DFT results

Crystal & Symmetry & Functional & Remark & Result \\
\hline
AlCOY & P6$_{3}$mc & HSE06 & - & calculated min. direct gap 3.11 eV \\
LuCu3Se3 & R-3 & HSE06 & - & calculated min. direct gap 1.98 eV \\
AgHgKS$_{2}$ & I$\bar{4}$m2 & HSE06 & - & calculated min. direct gap 1.22 eV \\
FeMn$_{2}$O$_{6}$Sb & R3 & r²SCAN+rVV10 & - & calculated min. direct gap 0.82 eV \\
perovskite BiO$_{3}$Rh & - & HSE06 & - & calculated min. direct gap 1.98 eV \\
AgLuAu2Cl6 & P-1 & HSE06 & - & calculated min. direct gap 3.43 eV \\
Cs2TiCl4 & Cmcm & HSE06 & - & calculated min. direct gap 2.68 eV; mass density 3.18 g/cm³ \\
Tl3CoCl5 & P2221 & r²SCAN+U+rVV10 & - & calculated min. direct gap 2.96 eV \\
AsBe$_{2}$GaTe$_{2}$ & P3m1 & r2SCAN & - & calculated min. direct gap 1.53 eV \\
RbFeBrCl2 & Ibam & HSE06 & - & calculated min. direct gap 3.67 eV \\
Br$_{6}$NiRb$_{2}$ & P2$_{1}$/m & HSE06 & - & calculated min. direct gap 3.24 eV \\
Ba14Er5NbO24 & R-3 & HSE06 & 4f levels left out & calculated min. direct gap 4.52 eV \\